Calculated properties

compound, symmetry, system, functional, remark, result
lithium gadolinium osmium oxide (LiGd₂OsO₆), P2₁/c, 189Os Mössbauer effect, r2SCAN, -, quadrupole coupling (Os) 2.14 mm/s; field gradient Vzz (Os) 3.01 ×10²¹ V/m²; field gradient's asymmetry (Os) 0.58
Sc-Rh-Cu-Au compound ScRhCuAu, Pmmm, -, r2SCAN, -, field gradient Vzz (Au) 18.6 ×10²¹ V/m²; field gradient's asymmetry (Au) 0.28
Y-Co-Al compound Y₁₂Co₆Al, Im3̄, -, r2SCAN, -, mean spins by Hirshfeld partitioning (Co) 0.90 μB
La-Ir-Ga-Al compound LaIrGa₂Al₄, P4/mmm, 193Ir Mössbauer effect, r2SCAN, -, quadrupole splitting (Ir) 1.16 mm/s; field gradient Vzz (Ir) 7.52 ×10²¹ V/m²; field gradient's asymmetry (Ir) 0.00
Sn(PF₆)F, P1, "O_F defect, site 1a at 0.03 0.95 0.43", r²SCAN+rVV10 with HSE06 band edges, -, transition level above valence band (+1/0) 1.44 eV
P4₂/nmc ZrO₂(001) grown on I4mm Pb₂ZrTiO₆(110) [perovskite (100)], -, -, r²SCAN+rVV10 with HSE06 band edges, this method missed its lab check, conduction offset (film less substrate) 1.03 eV
Au-Cd compound AuCd₃, P6₃cm, 197Au Mössbauer effect, r2SCAN, -, quadrupole splitting (Au) -0.78 mm/s; field gradient Vzz (Au) -7.37 ×10²¹ V/m²; field gradient's asymmetry (Au) 0.06
cerium hafnium oxide (CeHf₇O₁₆), P1̄, -, GW (G₀W₀@r²SCAN), -, theoretical band gap 4.17 eV
Sc-Pt-Zn compound ScPtZn₁₁, C2/m, -, r2SCAN, -, field gradient Vzz (Pt) -2.83 ×10²¹ V/m²; field gradient's asymmetry (Pt) 0.06
MgCdSe2, R3m, "interstitial Cd, in the growth that favours it most", r²SCAN+rVV10 with HSE06 band edges, further charges may be stable, formation energy with Fermi level at valence band top (charge +2) -1.55 eV; formation energy with Fermi level at valence band top (charge +1) 0.62 eV
Pm-3m YB6(110) on Ima2 Sr2In2O5(100), -, -, r²SCAN+rVV10, -, interface dipole 2.72 eV
barium strontium telluride (BaSrTe₂), R3̄m, -, r²SCAN+rVV10 and r²SCAN, -, hole polaron mass 0.86 m_e
Ti-Co-Rh-Ir compound TiCoRhIr, Pmmm, -, r²SCAN + spin-orbit coupling, -, "orbital moments (spins along a, Ir) 0.040 μB; orbital moments (spins along b, Ir) 0.033 μB"
a-Si₁₆As₅Te₅₆Se₂₃, -, -, r²SCAN with HSE06's shift, "a learned potential made the glass; this method failed a lab check: Tauc gap, between like materials", theoretical Tauc gap 0.931 eV
Y2ScC2, C2/m, -, r2SCAN, -, volume 19.0 Å³ per atom
Fe-Rh-Pd compound Fe₃Rh₃Pd₂, Immm, -, r²SCAN + spin-orbit coupling, -, "orbital moments (spins along a, Pd) 0.046 μB"